First-principles data

Task: estimate the r2SCAN+rVV10 result for Sr3Ag2Bi4 [C2/m].
Answer: elastic constant (C44) 4.5 GPa, elastic constant (C55) 22.7 GPa, elastic constant (C66) 22.7 GPa, elastic constant (C15) 5.3 GPa, elastic constant (C25) -1.9 GPa and elastic constant (C35) -6.6 GPa